DFT results

## Cs5InTe3 in P1
r2SCAN results
mean atomic volume: 53 Å³ per atom

## Ga3Te2 in P-3m1, No. 164
r2SCAN+rVV10 results
mean atomic volume: 29 Å³ per atom